First-principles data

- unsupported (010) nanosheet comprising 6 cationic layers of m-ZrO2 (P21/c), with 4 H2O taken up on each face per 27 Å² cell: r²SCAN+rVV10 (remark: not checked against measurements) longitudinal surface stress along the 5.13 Å edge of the surface cell (negative if compressive) -0.38 N/m, surface stress in the in-plane direction orthogonal to the 5.13 Å edge of the surface cell (positive values tensile) -1.17 N/m, magnitude of the surface stress fxy (x along the 5.13 Å cell edge) 0.22 N/m